crystal; space group; case; functional; DOS near EF (about ±0.4 eV) [states/eV per atom]
Hf4Ti3N7; R3m, #160; -; HSE03; 0.320
CaCuIn2; Cmcm, #63; Sr substituting for Ca (Sr_Ca), 1/8 substitution; r2SCAN meta-GGA; 0.315